A slab model of the (001) surface of ordered NiGe0.5Si0.5 (thickness ≈ 12 Å, indices referred to the ordered cell, Sn substituted for the outermost Ge) was studied in DFT-PBE, where its DOS near E_F (about ±0.2 eV) equals 0.425 states/eV per atom.